First-principles data

Rb2ZrAs2S6 (P-3) by r²SCAN+rVV10 → u_rms,∥c(Rb, 298 K) 0.132 Å, 298 K rms displacement ⟨u_⊥c²⟩^(1/2) of rubidium atoms 0.181 Å, u_rms,∥c(Zr, 298 K) 0.127 Å, 298 K rms displacement ⟨u_⊥c²⟩^(1/2) of zirconium atoms 0.098 Å, u_rms,∥c(As, 298 K) 0.112 Å, 298 K rms displacement ⟨u_⊥c²⟩^(1/2) of arsenic atoms 0.123 Å